Computed values

crystal & space group & case & functional & result \\
\hline
BiCu3Se4 & I-42m & - & HSE06 hybrid DFT & ΔEf -0.23 eV/atom \\
La3Ni3Zn & Cmcm, no. 63 & - & r2SCAN meta-GGA & shear modulus G 8 GPa; E-modulus 22 GPa \\
Ca3Ag3In8 & Immm & - & r2SCAN meta-GGA & ΔEf -0.39 eV/atom \\
ScTi5N4 & C2/m, no. 12 & - & r2SCAN meta-GGA & density ρ 4.85 g/cm^3; decomposition energy (negative if stable) 67 meV atom⁻¹; atomization energy per atom 6.30 eV/atom; total DOS at the Fermi energy 0.40 per eV per atom \\
AgHg2AlS4 & I-42m & Na on Hg's site & r2SCAN, against HSE06's band edges & donor transition level below the conduction band minimum 1.40 eV; deepest defect level measured from the nearest band edge 0.17 eV; dopant acceptor level above the VBM 0.17 eV \\
TlTaWO6 & Ima2, no. 46 & - & HSE06 hybrid DFT & calculated electronic band gap 4.69 eV \\
ScPd6Bi & Fm-3m & - & r2SCAN meta-GGA & magnetization M 0.00 Bohr magnetons per atom \\
LaAlS3 & Pnma, no. 62 & - & r2SCAN+rVV10 & shear modulus G 51 GPa; E-modulus 129 GPa \\